1. P21/c XeF4(10-2) on F-43m GaN(110): r2SCAN+rVV10 work of separation (WoS) 2.31 J/m2, d$_{min}$ (film–substrate) 1.47 Å, interfacial dipole energy 2.12 eV
2. rhombohedral Ga$_2$O$_3$(10-11) on top of hexagonal MgTe(10-10): r2SCAN+rVV10 with HSE06 band edges valence band lineup (Ga$_2$O$_3$ measured from MgTe) -3.47 eV, conduction band lineup (Ga$_2$O$_3$ measured from MgTe) -1.95 eV
3. CaZnOS [P6$_3$mc, hexagonal]: G₀W₀@r2SCAN, before the exciton theoretical QP gap E$_g$ (G₀W₀, no e–h interaction) 4.56 eV
4. AuRe/SiO$_2$ interface: r2SCAN with HSE06 band edges (remark: a learned potential made the glass; doubtful) Schottky barrier Φ$_p$ 4.77 eV
5. tetragonal Ti$_5$Si$_4$(100)/tetragonal YPO$_4$(100) interface: r2SCAN+rVV10 with HSE06 band edges (remark: this method failed a lab check: a barrier's change between two metals on one substrate) Schottky barrier Φ$_n$ 2.72 eV, Schottky barrier Φ$_p$ 5.15 eV
6. orthorhombic TiSi(001) deposited on cubic Nb$_3$Pt(111): r2SCAN+rVV10 work of separation (WoS) 4.31 J/m2, d$_{min}$ (film–substrate) 2.34 Å, ΔΦ (TiSi relative to Nb$_3$Pt) -0.0555 eV
7. hexagonal TaSi$_2$(10-10) deposited on orthorhombic YF$_3$(111): r2SCAN+rVV10 (remark: this method failed a lab check: work of separation) work of separation (WoS) 1.29 J/m2
8. R-3 ZnPtF6(01-12) on P42/mnm SnO2(100): r2SCAN+rVV10 work of separation (WoS) 0.705 J/m2, d$_{min}$ (film–substrate) 1.96 Å, interfacial dipole energy 0.628 eV
9. cubic LaMg(100) deposited on tetragonal AgInS$_2$(101), fit 4: r2SCAN+rVV10 d$_{min}$ (film–substrate) 2.52 Å, interfacial dipole energy -2.15 eV
10. P63/mmc BN(0001) on P42/mnm TiO2(110): r2SCAN+rVV10 work of separation (WoS) 0.322 J/m2, d$_{min}$ (film–substrate) 2.85 Å, interfacial dipole energy 0.00736 eV
11. Fm-3m Ir(111) on R-3m B6P(10-11), fit 2: r2SCAN+rVV10 d$_{min}$ (film–substrate) 2.18 Å, interfacial dipole energy -0.397 eV
12. orthorhombic La$_3$TaO$_7$(100) on top of orthorhombic MoO$_3$(100): r2SCAN+rVV10 with HSE06 band edges valence band lineup (La$_3$TaO$_7$ measured from MoO$_3$) 2.21 eV, conduction band lineup (La$_3$TaO$_7$ measured from MoO$_3$) 3.94 eV
13. PtZr/Al$_2$O$_3$ interface: r2SCAN (remark: a learned potential made the glass; this method failed a lab check: effective work function on HfO₂) effective metal work function 3.92 eV
14. Fm-3m TaC(100) on I-42d CuAlTe2(001): r2SCAN+rVV10 d$_{min}$ (film–substrate) 3.02 Å, interfacial dipole energy -1.17 eV
15. 1L-WS$_2$/1L-PtSeTe: HSE06 with r2SCAN's spin-orbit shift theoretical band gap E$_g$ of PtSeTe 1.13 eV, theoretical band gap E$_g$ of WS$_2$ 2.04 eV
16. R-3m Ba2NF(10-14) on Fd-3m ZnCr2O4(100): r2SCAN+rVV10 with HSE06 band edges valence band lineup (Ba$_2$NF measured from ZnCr$_2$O$_4$) 1.52 eV, conduction band lineup (Ba$_2$NF measured from ZnCr$_2$O$_4$) -0.900 eV
17. junction between GaAs$_{0.625}$P$_{0.375}$ and Al$_{0.1875}$Ga$_{0.8125}$As on a (001) GaAs substrate: HSE06 + SOC conduction band lineup (Al$_{0.1875}$Ga$_{0.8125}$As measured from GaAs$_{0.625}$P$_{0.375}$) -0.0776 eV, valence band lineup (GaAs$_{0.625}$P$_{0.375}$ measured from Al$_{0.1875}$Ga$_{0.8125}$As) 0.00607 eV, theoretical band gap E$_g$ of GaAs$_{0.625}$P$_{0.375}$ 1.61 eV, theoretical band gap E$_g$ of Al$_{0.1875}$Ga$_{0.8125}$As 1.53 eV
18. 1L-PtTeS/1L-Mo$_{0.5}$W$_{0.5}$Se$_2$: r2SCAN+rVV10 (remark: unreliable, as it has next to no gap) binding energy E$_b$ 16.5 meV/Å², interlayer distance 3.34 Å, interface dipole potential step 0.239 eV
19. tetragonal MgF$_2$(110) on top of cubic KH(100), fit 2: r2SCAN+rVV10 with HSE06 band edges valence band lineup (MgF$_2$ measured from KH) -4.67 eV, conduction band lineup (MgF$_2$ measured from KH) 0.455 eV
20. Pmmn Cu3Al(100) on I41/a BaAu2O4(110): r2SCAN+rVV10 (remark: this method failed a lab check: work of separation) work of separation (WoS) 3.27 J/m2
21. sodium calcium silicide NaCaSi$_2$ [Cmcm, orthorhombic]: r2SCAN+rVV10 r2SCAN+rVV10 work of adhesion to MgO(001) 0.32 J/m2, r2SCAN+rVV10 interface energy with MgO(001) 1.37 J/m2, r2SCAN+rVV10 wetting ratio with MgO(001) 0.37
22. cubic Ag(111)/trigonal BaMg$_2$Sb$_2$(0001) interface: r2SCAN+rVV10 with HSE06 band edges (remark: this method failed a lab check: a barrier's change between two metals on one substrate) Schottky barrier Φ$_n$ 0.412 eV, Schottky barrier Φ$_p$ 0.754 eV
23. I4/mmm Ba2ZrS4(001) on P63mc AlN(10-10): r2SCAN+rVV10 work of separation (WoS) 1.58 J/m2, d$_{min}$ (film–substrate) 2.36 Å, interfacial dipole energy -1.62 eV
24. orthorhombic Cu$_3$Ge(100) deposited on hexagonal Ru(0001): r2SCAN+rVV10 work of separation (WoS) 4.39 J/m2, d$_{min}$ (film–substrate) 2.59 Å, ΔΦ (Cu$_3$Ge relative to Ru) -0.249 eV
25. cubic Rb$_2$S(110) on top of cubic Ge(110): r2SCAN+rVV10 with HSE06 band edges valence band lineup (Rb$_2$S measured from Ge) -2.44 eV, conduction band lineup (Rb$_2$S measured from Ge) -0.154 eV
26. tetragonal In(101) deposited on rhombohedral CuAlO$_2$(01-12): r2SCAN+rVV10 d$_{min}$ (film–substrate) 2.57 Å, interfacial dipole energy 0.366 eV
27. cubic Au(110) deposited on hexagonal MnBi(10-10): r2SCAN+rVV10 work of separation (WoS) 1.80 J/m2, d$_{min}$ (film–substrate) 2.65 Å, ΔΦ (Au relative to MnBi) 0.490 eV
28. trigonal MgI$_2$(0001) deposited on monoclinic In$_2$Si$_2$O$_7$(010): r2SCAN+rVV10 work of separation (WoS) 0.352 J/m2, d$_{min}$ (film–substrate) 3.09 Å, interfacial dipole energy -0.811 eV
29. hexagonal Tm(10-10) deposited on monoclinic PrNbO$_4$(010): r2SCAN+rVV10 d$_{min}$ (film–substrate) 2.12 Å, interfacial dipole energy 0.453 eV
30. I41/amd Sn(100) on Pm-3m Sc3InN(110): r2SCAN+rVV10 work of separation (WoS) 1.86 J/m2, d$_{min}$ (film–substrate) 2.86 Å, ΔΦ (Sn relative to Sc$_3$InN) 1.19 eV
31. 1L-CaI$_2$/1L-ZrSe$_3$: r2SCAN+rVV10 binding energy E$_b$ 10.9 meV/Å², interlayer distance 3.70 Å, interface dipole potential step -0.0445 eV
32. Fm-3m Ni(111) on P-3m1 Ag2BaS2(0001): r2SCAN+rVV10 (remark: this method failed a lab check: work of separation) work of separation (WoS) 1.48 J/m2